Simulation summary

When a thermal ALD recipe for Rh on Rh(111) that doses ethylcyclopentadienylrhodium dicarbonyl, O2 and NH3 in that order (doses: 10 Pa for 2 s then 100 Pa for 10 s then 100 Pa for 10 s, with 5 s purges) is calculated with a mean-field microkinetic model on RPBE//rev-vdW-DF2 (worse than guessing on published processes) (remark: this model missed its lab check; the model has no sink for the precursor's carbon, so any that stays limits growth; unlimited, CVD-like growth from an endless supply of gas, with solid C favoured; may be a numerical spike), the net GPC (Rh, 100 °C) is 5.3 atoms/nm².